Within r²SCAN, Sc2MgRh2 (P4/mbm) is found to have an abs(C$_Q$) for Mg of 11.2 MHz, a highest-frequency Mg NQR line of 3.35 MHz, a Rh-site V$_{zz}$ of 4.93 ×10²¹ V/m² and an asymmetry parameter of the electric field gradient at Rh of 0.11.
LaMnAgGe2 (I-4m2) was studied in r²SCAN, where its abs(C$_Q$) for Ge equals 41.8 MHz and its highest-frequency Ge NQR line equals 6.67 MHz.
Within r²SCAN+rVV10, SrLaAuTe$_3$ (Cmcm, no. 63) is found to have an abs(C$_Q$) for La of 11.3 MHz and a highest-frequency La NQR line of 2.25 MHz.
Within r²SCAN+U, LiUGeO5 (C2/c) is found to have an abs(C$_Q$) for Ge of 9.23 MHz and a highest-frequency Ge NQR line of 1.50 MHz.
Within r²SCAN, Ba$_2$Pd$_2$Ag (Immm, no. 71) is found to have an abs(C$_Q$) for Pd of 209 MHz, a highest-frequency Pd NQR line of 58.8 MHz, an Ag-site V$_{zz}$ of -14.4 ×10²¹ V/m² and an asymmetry parameter of the electric field gradient at Ag of 0.53.
Within r²SCAN+rVV10, orthorhombic CsCaI$_3$ (Pnma, no. 62) is found to have an abs(C$_Q$) for Ca of 0.218 MHz and a highest-frequency Ca NQR line of 0.044 MHz.
Ba$_2$Ga$_7$Ge (P$\bar{4}$m2, no. 115) was studied in r²SCAN, where its abs(C$_Q$) for Ge equals 51.3 MHz and its highest-frequency Ge NQR line equals 8.55 MHz.
Within r²SCAN+rVV10, Cs$_3$LaBi$_2$O$_6$ (P$\bar{3}$m1, no. 164) is found to have an abs(C$_Q$) for Bi of 507 MHz, a highest-frequency Bi NQR line of 84.5 MHz, an O-site V$_{zz}$ of 8.34 ×10²¹ V/m², an asymmetry parameter of the electric field gradient at O of 0.08, an abs(C$_Q$) for O of 5.16 MHz and a highest-frequency O NQR line of 1.55 MHz.
Within r²SCAN, NbCo9Al2 (P4/mmm) is found to have an abs(C$_Q$) for Al of 1.22 MHz and a highest-frequency Al NQR line of 0.366 MHz.
Sr$_3$Al$_4$Ge$_2$ (P$\bar{6}$2m, no. 189) was studied in r²SCAN, where its abs(C$_Q$) for Ge equals 76.9 MHz and its highest-frequency Ge NQR line equals 12.8 MHz.
LaNi$_2$Zn$_9$ (I4$_1$/amd, no. 141) was studied in r²SCAN, where its abs(C$_Q$) for Ni equals 9.10 MHz and its highest-frequency Ni NQR line equals 4.55 MHz.
Within r²SCAN, RuTa$_3$S$_6$ (P6$_3$22, no. 182) is found to have an abs(C$_Q$) for S of 8.30 MHz and a highest-frequency S NQR line of 4.16 MHz.
HfIrAl (Pnma, no. 62) was studied in r²SCAN, where its abs(C$_Q$) for Al equals 5.36 MHz and its highest-frequency Al NQR line equals 1.53 MHz.
Within r²SCAN, VCrB$_3$ (Cmcm, no. 63) is found to have an abs(C$_Q$) for Cr of 6.79 MHz and a highest-frequency Cr NQR line of 3.59 MHz.
Within r²SCAN+rVV10, CsRbPbSe$_2$ (C2/m, no. 12) is found to have an abs(C$_Q$) for Rb of 13.1 MHz, a highest-frequency Rb NQR line of 6.54 MHz, a Pb-site V$_{zz}$ of -29.4 ×10²¹ V/m² and an asymmetry parameter of the electric field gradient at Pb of 0.12.
Within r²SCAN+U, Na$_2$CoGa$_2$O$_6$ (C2/m, no. 12) is found to have an abs(C$_Q$) for Co of 147 MHz, a highest-frequency Co NQR line of 31.4 MHz, a Ga-site V$_{zz}$ of 3.56 ×10²¹ V/m², an asymmetry parameter of the electric field gradient at Ga of 0.20, an abs(C$_Q$) for Ga of 14.7 MHz and a highest-frequency Ga NQR line of 7.41 MHz.
Zr$_2$Pt$_9$Ge (P4/mmm, no. 123) was studied in r²SCAN, where its abs(C$_Q$) for Ge equals 0.209 MHz and its highest-frequency Ge NQR line equals 0.035 MHz.
MgHf$_2$Ru$_5$B$_2$ (P4/mbm, no. 127) was studied in r²SCAN, where its abs(C$_Q$) for Hf equals 698 MHz, its highest-frequency Hf NQR line equals 145 MHz, its B-site V$_{zz}$ equals 0.25 ×10²¹ V/m², its asymmetry parameter of the electric field gradient at B equals 0.25, its abs(C$_Q$) for B equals 0.249 MHz and its highest-frequency B NQR line equals 0.126 MHz.
Within r²SCAN, Eu2Rh5B4 (Fmmm) is found to have an abs(C$_Q$) for B of 0.650 MHz and a highest-frequency B NQR line of 0.352 MHz.
MnCaLi2Cl6 (No. 146) was studied in r²SCAN+U, where its abs(C$_Q$) for Mn equals 1.49 MHz and its highest-frequency Mn NQR line equals 0.448 MHz.
Within r²SCAN, CaPtIn (Pnma, no. 62) is found to have an abs(C$_Q$) for In of 156 MHz and a highest-frequency In NQR line of 25.8 MHz.
Ba3LaTi2O9 (P-3m1) was studied in r²SCAN, where its abs(C$_Q$) for Ti equals 8.22 MHz and its highest-frequency Ti NQR line equals 1.76 MHz.
Tl2Cu2TiS4 (P42/mcm) was studied in r²SCAN, where its abs(C$_Q$) for S equals 8.56 MHz and its highest-frequency S NQR line equals 4.53 MHz.
Within r²SCAN, Lu$_4$Ru$_7$Ge$_6$ (Im$\bar{3}$m, no. 229) is found to have an abs(C$_Q$) for Ge of 12.2 MHz and a highest-frequency Ge NQR line of 2.03 MHz.